r2SCAN+U shifted to the HSE06 gap gives Rb2NiF4 (I4/mmm) a direct absorption onset at α = 1 μm⁻¹ of 6.37 eV, a calculated absorption threshold measured from the band-gap energy of 0.12 eV, a direct absorption onset at α = 10 μm⁻¹ of 6.44 eV, an α_direct at λ = 589 nm of 0.00 per μm and a theoretical maximum power conversion efficiency of a 0.5 μm thick solar cell from direct absorption of 0.0 %.

r2SCAN shifted to the HSE06 gap predicts that BaTaF7 (P21/m) has a direct absorption onset at α = 1 μm⁻¹ of 8.09 eV, a calculated absorption threshold measured from the band-gap energy of 0.13 eV, a direct absorption onset at α = 10 μm⁻¹ of 8.57 eV, an α_direct at λ = 589 nm of 0.00 per μm and a theoretical maximum power conversion efficiency of a 0.5 μm thick solar cell from direct absorption of 0.0 %.

r2SCAN+rVV10 shifted to the HSE06 gap predicts that Cl5 Na1 Np1 Rb1 (C2/c, no. 15) has a direct absorption onset at α = 1 μm⁻¹ of 3.93 eV, a calculated absorption threshold measured from the band-gap energy of 0.24 eV, a direct absorption onset at α = 10 μm⁻¹ of 5.28 eV, an α_direct at λ = 589 nm of 0.00 per μm and a theoretical maximum power conversion efficiency of a 0.5 μm thick solar cell from direct absorption of 0.1 %.

r2SCAN shifted to the HSE06 gap gives KGaSi3O8 (P-1) a direct absorption onset at α = 1 μm⁻¹ of 7.02 eV, a calculated absorption threshold measured from the band-gap energy of 0.51 eV, a direct absorption onset at α = 10 μm⁻¹ of 8.17 eV, an α_direct at λ = 589 nm of 0.00 per μm and a theoretical maximum power conversion efficiency of a 0.5 μm thick solar cell from direct absorption of 0.0 %.

r2SCAN+U shifted to the HSE06 gap gives NiTi(PO4)2 (R3) a direct absorption onset at α = 1 μm⁻¹ of 3.77 eV, a calculated absorption threshold measured from the band-gap energy of 0.17 eV, a direct absorption onset at α = 10 μm⁻¹ of 4.22 eV, an α_direct at λ = 589 nm of 0.00 per μm and a theoretical maximum power conversion efficiency of a 0.5 μm thick solar cell from direct absorption of 0.5 %.

r2SCAN shifted to the HSE06 gap + SOC predicts that YBiV2O8 (I-4m2) has a direct absorption onset at α = 1 μm⁻¹ of 4.11 eV, a calculated absorption threshold measured from the band-gap energy of 0.12 eV, a direct absorption onset at α = 10 μm⁻¹ of 4.22 eV, an α_direct at λ = 589 nm of 0.00 per μm and a theoretical maximum power conversion efficiency of a 0.5 μm thick solar cell from direct absorption of 0.0 %.

r2SCAN+U shifted to the HSE06 gap gives Ca1 F4 V1 (I4_1md, no. 109) a direct absorption onset at α = 1 μm⁻¹ of 4.66 eV, a calculated absorption threshold measured from the band-gap energy of 1.23 eV, a direct absorption onset at α = 10 μm⁻¹ of 9.46 eV, an α_direct at λ = 589 nm of 0.00 per μm and a theoretical maximum power conversion efficiency of a 0.5 μm thick solar cell from direct absorption of 0.0 %.

r2SCAN shifted to the HSE06 gap predicts that MgCdO2 (R-3m) has a direct absorption onset at α = 1 μm⁻¹ of 3.52 eV, a calculated absorption threshold measured from the band-gap energy of 0.59 eV, a direct absorption onset at α = 10 μm⁻¹ of 4.01 eV, an α_direct at λ = 589 nm of 0.00 per μm and a theoretical maximum power conversion efficiency of a 0.5 μm thick solar cell from direct absorption of 1.0 %.

r2SCAN shifted to the HSE06 gap predicts that Eu1 Li1 O8 S2 (P-4n2, no. 118) has a direct absorption onset at α = 1 μm⁻¹ of 2.81 eV, a calculated absorption threshold measured from the band-gap energy of 0.00 eV, a direct absorption onset at α = 10 μm⁻¹ of 2.96 eV, an α_direct at λ = 589 nm of 0.00 per μm and a theoretical maximum power conversion efficiency of a 0.5 μm thick solar cell from direct absorption of 6.9 %.

r2SCAN+rVV10 shifted to the HSE06 gap gives C24H28N4O4 (P-1, no. 2) a direct absorption onset at α = 1 μm⁻¹ of 3.76 eV, a calculated absorption threshold measured from the band-gap energy of 0.02 eV, a direct absorption onset at α = 10 μm⁻¹ of 3.76 eV, an α_direct at λ = 589 nm of 0.00 per μm and a theoretical maximum power conversion efficiency of a 0.5 μm thick solar cell from direct absorption of 0.4 %.

r2SCAN shifted to the HSE06 gap gives Cu1 La2 O6 Ti1 (P2_1/c, no. 14) a direct absorption onset at α = 1 μm⁻¹ of 3.34 eV, a calculated absorption threshold measured from the band-gap energy of 0.38 eV, a direct absorption onset at α = 10 μm⁻¹ of 3.40 eV, an α_direct at λ = 589 nm of 0.00 per μm and a theoretical maximum power conversion efficiency of a 0.5 μm thick solar cell from direct absorption of 1.8 %.

r2SCAN+U+rVV10 shifted to the HSE06 gap predicts that Cl6 Cs1 Hg1 Mo1 (P312, no. 149) has a direct absorption onset at α = 1 μm⁻¹ of 3.18 eV, a calculated absorption threshold measured from the band-gap energy of 0.20 eV, a direct absorption onset at α = 10 μm⁻¹ of 3.32 eV, an α_direct at λ = 589 nm of 0.00 per μm and a theoretical maximum power conversion efficiency of a 0.5 μm thick solar cell from direct absorption of 2.8 %.

r2SCAN+rVV10 shifted to the HSE06 gap predicts that Br8 K3 Mg1 Tl3 (R-3m, no. 166) has a direct absorption onset at α = 1 μm⁻¹ of 4.43 eV, a calculated absorption threshold measured from the band-gap energy of 0.13 eV, a direct absorption onset at α = 10 μm⁻¹ of 4.84 eV, an α_direct at λ = 589 nm of 0.00 per μm and a theoretical maximum power conversion efficiency of a 0.5 μm thick solar cell from direct absorption of 0.0 %.

r2SCAN+rVV10 shifted to the HSE06 gap gives Br6 Cs2 Li1 Rh1 (P-3m1, no. 164) a direct absorption onset at α = 1 μm⁻¹ of 3.11 eV, a calculated absorption threshold measured from the band-gap energy of 0.20 eV, a direct absorption onset at α = 10 μm⁻¹ of 3.85 eV, an α_direct at λ = 589 nm of 0.00 per μm and a theoretical maximum power conversion efficiency of a 0.5 μm thick solar cell from direct absorption of 3.5 %.

r2SCAN+rVV10 shifted to the HSE06 gap gives Al2 Br8 Hg1 (C2/m, no. 12) a direct absorption onset at α = 1 μm⁻¹ of 3.40 eV, a calculated absorption threshold measured from the band-gap energy of 0.22 eV, a direct absorption onset at α = 10 μm⁻¹ of 3.66 eV, an α_direct at λ = 589 nm of 0.00 per μm and a theoretical maximum power conversion efficiency of a 0.5 μm thick solar cell from direct absorption of 1.7 %.

r2SCAN+rVV10 shifted to the HSE06 gap gives Bi1 F1 O2 Pb1 (P3m1, no. 156) a direct absorption onset at α = 1 μm⁻¹ of 3.55 eV, a calculated absorption threshold measured from the band-gap energy of 0.42 eV, a direct absorption onset at α = 10 μm⁻¹ of 4.08 eV, an α_direct at λ = 589 nm of 0.00 per μm and a theoretical maximum power conversion efficiency of a 0.5 μm thick solar cell from direct absorption of 0.9 %.